Simulation summary

We ran AMSET without the carriers' screening of phonons (r2SCAN's bands fitted to HSE06's, with spin-orbit coupling) on BaP8 [P-1] and found that its Seebeck coefficient calculated with AMSET at 300 K and a hole concentration of 10¹⁹ cm⁻³ is 357 uV/K, its hole conductivity σ_p from AMSET (10¹⁹ holes/cm³, 300 K) is 37 S/cm, its hole mobility μ_h at 300 K along the second-highest-mobility axis (AMSET) is 28 cm² V⁻¹ s⁻¹, its polar optical phonon scattering rate of holes in the pure crystal at 300 K is 57.9 per ps and its fraction of hole scattering due to polar phonons in the pure crystal at 300 K is 90 %.
When tetragonal Be2PdS3 [P-4m2] is calculated with AMSET (r2SCAN's bands fitted to HSE06's, with spin-orbit coupling), the Seebeck coefficient calculated with AMSET at 300 K and a hole concentration of 10¹⁹ cm⁻³ is 354 uV/K, the hole conductivity σ_p from AMSET (10¹⁹ holes/cm³, 300 K) is 33 S/cm, the AMSET carrier mobility at a p-type doping level of 10¹⁹ cm⁻³ and T = 300 K is 21 cm² V⁻¹ s⁻¹ and the fraction of hole scattering due to polar phonons in the pure crystal at 300 K is 96 %.
We ran AMSET (r2SCAN's bands fitted to HSE06's, with spin-orbit coupling) on hexagonal HSY [P-6m2] (temperature: 300, bands: hse06, carriers: holes, doping: 19) and found that its Seebeck coefficient calculated with AMSET at 300 K and a hole concentration of 10¹⁹ cm⁻³ is 153 uV/K, its peak thermoelectric power factor (PF) for holes calculated with AMSET at 300 K is 7.5 μW/(cm K²) and its peak p-type ZT at 300 K with an assumed lattice thermal conductivity is 0.18.
We ran AMSET in r2SCAN with spin-orbit coupling on NaBiTe2 [R-3m] (temperature: 300, carriers: holes, doping: 19) and found that its Seebeck coefficient calculated with AMSET at 300 K and a hole concentration of 10¹⁹ cm⁻³ is 501 uV/K.
We ran AMSET in r2SCAN on SnS2 [Pc] (temperature: 300, carriers: holes, doping: 19) and found that its Seebeck coefficient calculated with AMSET at 300 K and a hole concentration of 10¹⁹ cm⁻³ is 390 uV/K.
When rhombohedral Li2Se3Zn2 [R-3m] (temperature: 300, bands: hse06, carriers: holes, doping: 19) is calculated with AMSET (r2SCAN's bands fitted to HSE06's, with spin-orbit coupling), the Seebeck coefficient calculated with AMSET at 300 K and a hole concentration of 10¹⁹ cm⁻³ is 259 uV/K.
We ran AMSET (r2SCAN's bands fitted to HSE06's, with spin-orbit coupling) on MgHgO2 [R-3m] (temperature: 300, bands: hse06, carriers: holes, doping: 19) and found that its Seebeck coefficient calculated with AMSET at 300 K and a hole concentration of 10¹⁹ cm⁻³ is 383 uV/K.
When alpha-O2Te (temperature: 300, bands: hse06, carriers: holes, doping: 19) is calculated with AMSET (r2SCAN's bands fitted to HSE06's, with spin-orbit coupling), the Seebeck coefficient calculated with AMSET at 300 K and a hole concentration of 10¹⁹ cm⁻³ is 465 uV/K.
When rhombohedral BiLiS2 [R-3m] (temperature: 300, bands: hse06, carriers: holes, doping: 19) is calculated with AMSET without the carriers' screening of phonons (r2SCAN's bands fitted to HSE06's, with spin-orbit coupling), the Seebeck coefficient calculated with AMSET at 300 K and a hole concentration of 10¹⁹ cm⁻³ is 273 uV/K, the peak thermoelectric power factor (PF) for holes calculated with AMSET at 300 K is 2.8 μW/(cm K²) and the peak p-type ZT at 300 K with an assumed lattice thermal conductivity is 0.07.
We ran AMSET without the carriers' screening of phonons (r2SCAN's bands fitted to HSE06's, with spin-orbit coupling) on monoclinic AsLiSSe [Cc] and found that its Seebeck coefficient calculated with AMSET at 300 K and a hole concentration of 10¹⁹ cm⁻³ is 365 uV/K, its polar optical phonon scattering rate of holes in the pure crystal at 300 K is 59.9 per ps and its fraction of hole scattering due to polar phonons in the pure crystal at 300 K is 66 %.
When rock-salt AgCl [Fm-3m] (temperature: 300, carriers: holes, doping: 19) is calculated with AMSET in r2SCAN with spin-orbit coupling, the Seebeck coefficient calculated with AMSET at 300 K and a hole concentration of 10¹⁹ cm⁻³ is 496 uV/K.
We ran AMSET (r2SCAN's bands fitted to HSE06's, with spin-orbit coupling) on InGeSbO6 [P42nm] (temperature: 300, bands: hse06, carriers: holes, doping: 19) and found that its Seebeck coefficient calculated with AMSET at 300 K and a hole concentration of 10¹⁹ cm⁻³ is 307 uV/K, its peak thermoelectric power factor (PF) for holes calculated with AMSET at 300 K is 5.1 μW/(cm K²) and its peak p-type ZT at 300 K with an assumed lattice thermal conductivity is 0.13.
We ran AMSET in r2SCAN with spin-orbit coupling on AgHoTe2 [P-421m] and found that its Seebeck coefficient calculated with AMSET at 300 K and a hole concentration of 10¹⁹ cm⁻³ is 253 uV/K.
We ran AMSET in r2SCAN with spin-orbit coupling on trigonal O2SeTm2 [P-3m1] (temperature: 300, carriers: holes, doping: 19) and found that its Seebeck coefficient calculated with AMSET at 300 K and a hole concentration of 10¹⁹ cm⁻³ is 257 uV/K.
When ZnBe4S5 [C2] is calculated with AMSET (r2SCAN's bands fitted to HSE06's, with spin-orbit coupling), the Seebeck coefficient calculated with AMSET at 300 K and a hole concentration of 10¹⁹ cm⁻³ is 334 uV/K, the polar optical phonon scattering rate of holes in the pure crystal at 300 K is 21.3 per ps and the fraction of hole scattering due to polar phonons in the pure crystal at 300 K is 79 %.
We ran AMSET (r2SCAN's bands fitted to HSE06's, with spin-orbit coupling) on orthorhombic ordered Mg0.5Zn0.5O [Pmc21] (temperature: 300, bands: hse06, carriers: holes, doping: 19) and found that its Seebeck coefficient calculated with AMSET at 300 K and a hole concentration of 10¹⁹ cm⁻³ is 498 uV/K, its peak thermoelectric power factor (PF) for holes calculated with AMSET at 300 K is 22.7 μW/(cm K²) and its peak p-type ZT at 300 K with an assumed lattice thermal conductivity is 0.45.
We ran AMSET (r2SCAN's bands fitted to HSE06's, with spin-orbit coupling) on tetragonal BeO [P42/mnm] (temperature: 300, bands: hse06, carriers: holes, doping: 19) and found that its Seebeck coefficient calculated with AMSET at 300 K and a hole concentration of 10¹⁹ cm⁻³ is 464 uV/K.
We ran AMSET (r2SCAN's bands fitted to HSE06's, with spin-orbit coupling) on Cu2Mg2Se3 [R-3m] (temperature: 300, bands: hse06, carriers: holes, doping: 19) and found that its Seebeck coefficient calculated with AMSET at 300 K and a hole concentration of 10¹⁹ cm⁻³ is 324 uV/K, its peak thermoelectric power factor (PF) for holes calculated with AMSET at 300 K is 28.8 μW/(cm K²) and its peak p-type ZT at 300 K with an assumed lattice thermal conductivity is 0.47.
We ran AMSET in r2SCAN with spin-orbit coupling on orthorhombic Au2S [Pbcm] (temperature: 300, carriers: holes, doping: 19) and found that its Seebeck coefficient calculated with AMSET at 300 K and a hole concentration of 10¹⁹ cm⁻³ is 214 uV/K.
When LuAgSe2 [P-3m1] (temperature: 300, carriers: holes, doping: 19) is calculated with AMSET in r2SCAN with spin-orbit coupling, the Seebeck coefficient calculated with AMSET at 300 K and a hole concentration of 10¹⁹ cm⁻³ is 169 uV/K.
We ran AMSET (r2SCAN's bands fitted to HSE06's, with spin-orbit coupling) on rhombohedral HNbS2 [R3m] and found that its Seebeck coefficient calculated with AMSET at 300 K and a hole concentration of 10¹⁹ cm⁻³ is 417 uV/K and its polar optical phonon scattering rate of holes in the pure crystal at 300 K is 6.0 per ps.